compound & case & functional & remark & result \\
\hline
a 3-layer stack of H-MoTe2 in AbA BcB AbA stacking & sites lettered from the bottom, anions in capitals, in an applied vertical field D/ε0, positive upward, atoms held fixed, steps are vacuum above minus below, without the applied field's own drop & r2SCAN+rVV10 & not checked against measurements & dipole potential step at E_ext = -2 V/nm -3777.2 mV; dipole potential step at E_ext = -1 V/nm -1888.2 mV; dipole potential step at E_ext = -0.4 V/nm -755.4 mV; dipole potential step at E_ext = 0 V/nm 0.0 mV; dipole potential step at E_ext = 0.4 V/nm 755.4 mV; dipole potential step at E_ext = 1 V/nm 1888.2 mV \\
bilayer ZrSe₂ (antiparallel, AbC AcB stacking) & bottom-up stacking notation, uppercase anions, clamped-ion calculation in an external out-of-plane field D/ε0 (up is positive), top-minus-bottom vacuum potential difference with the external ramp removed & r2SCAN+rVV10 & not checked against measurements & dipole potential step at E_ext = -2 V/nm -2002.3 mV; dipole potential step at E_ext = -1 V/nm -968.9 mV; dipole potential step at E_ext = -0.4 V/nm -349.1 mV; dipole potential step at E_ext = 0 V/nm 64.2 mV; dipole potential step at E_ext = 0.4 V/nm 477.7 mV; dipole potential step at E_ext = 1 V/nm 1097.8 mV \\
3-layer stack of BN in Ab Ca Ab stacking & bottom-up stacking notation, uppercase anions, clamped-ion calculation in an external out-of-plane field D/ε0 (up is positive), top-minus-bottom vacuum potential difference with the external ramp removed & HSE06 on r2SCAN+rVV10 geometries & not checked against measurements & dipole potential step at E_ext = -2 V/nm -1210.5 mV; dipole potential step at E_ext = 0 V/nm 0.0 mV; dipole potential step at E_ext = 2 V/nm 1210.5 mV \\
rhombohedral-stacked WS₂ bilayer in the AbA BcB configuration & bottom-up stacking notation, uppercase anions, clamped-ion calculation in an external out-of-plane field D/ε0 (up is positive), top-minus-bottom vacuum potential difference with the external ramp removed & rev-vdW-DF2 & not checked against measurements & dipole potential step at E_ext = -2 V/nm -2137.3 mV; dipole potential step at E_ext = -1 V/nm -1099.1 mV; dipole potential step at E_ext = -0.4 V/nm -476.3 mV; dipole potential step at E_ext = 0 V/nm -61.1 mV; dipole potential step at E_ext = 0.4 V/nm 354.2 mV; dipole potential step at E_ext = 1 V/nm 976.8 mV \\
In₂S₃/In₂S₃ bilayer with α-In₂Se₃-type layers, sixfold sides facing each other and stacking sequence AbBcA BaCcB & bottom-up stacking notation, uppercase anions, clamped-ion calculation in an external out-of-plane field D/ε0 (up is positive), top-minus-bottom vacuum potential difference with the external ramp removed & DFT-LDA & not checked against measurements & dipole potential step at E_ext = -2 V/nm -3137.5 mV; dipole potential step at E_ext = -1 V/nm -1559.6 mV; dipole potential step at E_ext = -0.4 V/nm -613.3 mV; dipole potential step at E_ext = 0 V/nm 17.5 mV; dipole potential step at E_ext = 0.4 V/nm 648.5 mV; dipole potential step at E_ext = 1 V/nm 1594.9 mV \\
3-layer stack of InSe in AbbA BccB AbbA stacking & bottom-up stacking notation, uppercase anions, clamped-ion calculation in an external out-of-plane field D/ε0 (up is positive), top-minus-bottom vacuum potential difference with the external ramp removed & rev-vdW-DF2 & not checked against measurements & dipole potential step at E_ext = -2 V/nm -4482.0 mV; dipole potential step at E_ext = -1 V/nm -2240.1 mV; dipole potential step at E_ext = -0.4 V/nm -896.0 mV; dipole potential step at E_ext = 0 V/nm 0.0 mV; dipole potential step at E_ext = 0.4 V/nm 896.0 mV; dipole potential step at E_ext = 1 V/nm 2240.0 mV \\
4-layer WSe₂ nanosheet with AbA–BcB–AbA–BcB interlayer registry & bottom-up stacking notation, uppercase anions, clamped-ion calculation in an external out-of-plane field D/ε0 (up is positive), top-minus-bottom vacuum potential difference with the external ramp removed & DFT-LDA & not checked against measurements & dipole potential step at E_ext = -2 V/nm -4569.2 mV; dipole potential step at E_ext = -1 V/nm -2317.3 mV; dipole potential step at E_ext = -0.4 V/nm -967.5 mV; dipole potential step at E_ext = 0 V/nm -67.3 mV; dipole potential step at E_ext = 0.4 V/nm 832.8 mV; dipole potential step at E_ext = 1 V/nm 2181.5 mV \\
rhombohedral-stacked MoSe₂ bilayer in the AbA BcB configuration & bottom-up stacking notation, uppercase anions, clamped-ion calculation in an external out-of-plane field D/ε0 (up is positive), top-minus-bottom vacuum potential difference with the external ramp removed & rev-vdW-DF2 & not checked against measurements & dipole potential step at E_ext = -2 V/nm -2330.2 mV; dipole potential step at E_ext = -1 V/nm -1192.2 mV; dipole potential step at E_ext = -0.4 V/nm -509.6 mV; dipole potential step at E_ext = 0 V/nm -54.5 mV; dipole potential step at E_ext = 0.4 V/nm 400.7 mV; dipole potential step at E_ext = 1 V/nm 1083.0 mV \\
AbBcBbA BcCaCcB-stacked bilayer MoSi₂N₄ with parallel layer orientation & bottom-up stacking notation, uppercase anions, clamped-ion calculation in an external out-of-plane field D/ε0 (up is positive), top-minus-bottom vacuum potential difference with the external ramp removed & rev-vdW-DF2 & not checked against measurements & dipole potential step at E_ext = -2 V/nm -2997.5 mV; dipole potential step at E_ext = -1 V/nm -1430.8 mV; dipole potential step at E_ext = -0.4 V/nm -490.9 mV; dipole potential step at E_ext = 0 V/nm 135.7 mV; dipole potential step at E_ext = 0.4 V/nm 762.3 mV; dipole potential step at E_ext = 1 V/nm 1702.3 mV \\
AbbA BccB-stacked parallel GaSe bilayer & bottom-up stacking notation, uppercase anions, clamped-ion calculation in an external out-of-plane field D/ε0 (up is positive), top-minus-bottom vacuum potential difference with the external ramp removed & r2SCAN+rVV10 & not checked against measurements & dipole potential step at E_ext = -2 V/nm -2678.9 mV; dipole potential step at E_ext = -1 V/nm -1348.0 mV; dipole potential step at E_ext = -0.4 V/nm -549.9 mV; dipole potential step at E_ext = 0 V/nm -17.7 mV; dipole potential step at E_ext = 0.4 V/nm 514.5 mV; dipole potential step at E_ext = 1 V/nm 1312.7 mV \\
a 4-layer stack of MoS2 in AbA BcB CaC AbA stacking & sites lettered from the bottom, anions in capitals, in an applied vertical field D/ε0, positive upward, atoms held fixed, steps are vacuum above minus below, without the applied field's own drop & HSE06 on r2SCAN+rVV10 geometries & not checked against measurements & dipole potential step at E_ext = -2 V/nm -4213.3 mV; dipole potential step at E_ext = 0 V/nm -152.8 mV; dipole potential step at E_ext = 2 V/nm 3907.7 mV \\
an antiparallel bilayer of WS2 on MoS2 in AbA CbC stacking & sites lettered from the bottom, anions in capitals, strained to a common lattice, in an applied vertical field D/ε0, positive upward, atoms held fixed, steps are vacuum above minus below, without the applied field's own drop & DFT-LDA & not checked against measurements & dipole potential step at E_ext = -2 V/nm -2033.8 mV; dipole potential step at E_ext = -1 V/nm -997.9 mV; dipole potential step at E_ext = -0.4 V/nm -376.4 mV; dipole potential step at E_ext = 0 V/nm 37.9 mV; dipole potential step at E_ext = 0.4 V/nm 452.1 mV; dipole potential step at E_ext = 1 V/nm 1073.8 mV \\
an antiparallel bilayer of HfS2 in AbC AcB stacking & sites lettered from the bottom, anions in capitals, in an applied vertical field D/ε0, positive upward, atoms held fixed, steps are vacuum above minus below, without the applied field's own drop & r2SCAN+rVV10 & not checked against measurements & dipole potential step at E_ext = -2 V/nm -1822.9 mV; dipole potential step at E_ext = -1 V/nm -894.7 mV; dipole potential step at E_ext = -0.4 V/nm -338.1 mV; dipole potential step at E_ext = 0 V/nm 33.1 mV; dipole potential step at E_ext = 0.4 V/nm 404.2 mV; dipole potential step at E_ext = 1 V/nm 961.1 mV \\
stack of two MoSSe monolayers with opposing dipoles (S-Mo-Se/Se-Mo-S) in the AbA BcB arrangement & bottom-up stacking notation, uppercase anions, clamped-ion calculation in an external out-of-plane field D/ε0 (up is positive), top-minus-bottom vacuum potential difference with the external ramp removed & r2SCAN+rVV10 & not checked against measurements & dipole potential step at E_ext = -2 V/nm -2169.3 mV; dipole potential step at E_ext = -1 V/nm -1102.5 mV; dipole potential step at E_ext = -0.4 V/nm -462.8 mV; dipole potential step at E_ext = 0 V/nm -36.1 mV; dipole potential step at E_ext = 0.4 V/nm 390.5 mV; dipole potential step at E_ext = 1 V/nm 1030.1 mV \\
bilayer PtS₂ (antiparallel, AbC AcB stacking) & bottom-up stacking notation, uppercase anions, clamped-ion calculation in an external out-of-plane field D/ε0 (up is positive), top-minus-bottom vacuum potential difference with the external ramp removed & HSE06 on r2SCAN+rVV10 geometries & not checked against measurements & dipole potential step at E_ext = -2 V/nm -1694.3 mV; dipole potential step at E_ext = 0 V/nm 91.8 mV; dipole potential step at E_ext = 2 V/nm 1877.9 mV \\
a CuInP2S6-type monolayer of CuInP2S6 in its polar form & the polar form is taken with its dipole pointing up, in an applied vertical field D/ε0, positive upward, atoms held fixed, steps are vacuum above minus below, without the applied field's own drop & DFT-LDA & not checked against measurements & dipole potential step at E_ext = -2 V/nm -637.5 mV; dipole potential step at E_ext = -1 V/nm -120.0 mV; dipole potential step at E_ext = -0.4 V/nm 190.5 mV; dipole potential step at E_ext = 0 V/nm 397.4 mV; dipole potential step at E_ext = 0.4 V/nm 604.3 mV; dipole potential step at E_ext = 1 V/nm 914.6 mV \\